m-zirconium oxide, Ge replacing Zr (GeZr), charge +1, spin 1/2, about C1 symmetry, nucleus: Zr with 7 O at 2.03 to 2.22 Å, 2.21 Å from the atom with the most spin; r2SCAN on HSE06 geometries (remark: the isotropic part lacks core polarization; in a test radical the isotropic part was over 25% off the all-electron value); anisotropic component (A∥ − A_iso)/2 of the ⁹¹Zr hyperfine tensor: -0.59 MHz
Au substituting for Se in free-standing monolayer InSe; r2SCAN+rVV10 (remark: a lower bound, as the guest's own compounds aren't counted; not checked against measurements); formation energy of the neutral defect, In-rich, relative to face-centred cubic Au: 1.82 eV; formation energy of the neutral defect, Se-rich, relative to face-centred cubic Au: 3.02 eV
interstitial H in amorphous Ga-Zn oxide (Ga:Zn = 1:2), 156-atom sample no. 3; HISS (remark: a learned potential made the glass; the activation energy is too high, to judge by measurements); activation energy for long-range migration out of the deepest trap site, charge +1: 1.91 eV
a-InGaZnO₄ model prepared by cooling at 3 K/ps, O atom (bonded to 2 In and 1 Zn; 3.14 Å from the defect) at an O vacancy holding one H (charge +1; as H on metal; the missing O was bonded to 2 Ga and 2 Zn; nearest metals Zn at 1.6 Å, Zn at 2.2 Å, Ga at 2.3 Å, Ga at 2.6 Å and Ga at 3.5 Å); r2SCAN meta-GGA (remark: not checked against measurements; a learned potential made the glass; without the cell's charged background, about 0.2 eV higher per unit of positive charge; with the core hole its sign may differ); initial-state chemical shift of the O 1s binding energy from its mean in the defect-free film: -0.59 eV; change in the atom's initial-state O 1s binding energy on introducing the defect: -0.16 eV